LDA run on Li2B4O7 (I41cd, tetragonal), fluorine on the oxygen site (F_O) (site 3 of 4), 1-in-28 replacement finished: total spin magnetic moment of the cell = 1 Bohr magnetons, max. atomic spin moment ms = 0.501 Bohr magnetons
r²SCAN run on MnFe2Ni2 (R-3m, rhombohedral), ruthenium on the iron site (Ru_Fe), 1-in-14 replacement (remark: doubtful) finished: total spin magnetic moment of the cell = 74.86 Bohr magnetons
GGA-PBEsol run on Pd2AgZn (Fm-3m), Co substituting for Pd, 1 in 16 (remark: doubtful) finished: total spin magnetic moment of the cell = 0.911 Bohr magnetons
GGA-PBEsol run on Y2RuCoSi2 (P-4m2, tetragonal), neutral antisite cobalt on the yttrium sublattice (Co_Y), supercell of 24 atoms (remark: doubtful) finished: total spin magnetic moment of the cell = 1.27 Bohr magnetons, max. atomic spin moment ms = 1.503 Bohr magnetons